Simulation summary

Task: estimate the DFT (r2SCAN) result for WMgO4 (I41/a) (remark: doubtful: the cell is unstable against strain in DFT).
Answer: elastic constant C11 161.8 GPa, elastic constant C12 113.8 GPa, elastic constant C13 81.74 GPa, elastic constant C33 122.2 GPa and elastic constant C44 5.85 GPa

Q: What does DFT (r2SCAN) give for Ga2Ti6N (Fm-3m) (remark: doubtful: the cell is unstable against strain in DFT)?
A: The elastic constant C11 is 85.32 GPa, the elastic constant C12 is 179.4 GPa and the elastic constant C44 is 85.87 GPa.

Task: estimate the SevenNet-0 (machine-learned potential) result for Ru3Mo2W (P-6m2).
Answer: elastic constant C11 264.6 GPa, elastic constant C12 278.2 GPa, elastic constant C13 233.7 GPa, elastic constant C33 354.2 GPa and elastic constant C44 22.64 GPa

Q: What does MACE-MPA-0 (machine-learned potential) give for Pb2Pd4Mg3 (P-3m1)?
A: The elastic constant C11 is 112.4 GPa, the elastic constant C12 is 64.91 GPa, the elastic constant C13 is 46.90 GPa, the elastic constant C33 is 115.9 GPa and the elastic constant C44 is 12.67 GPa.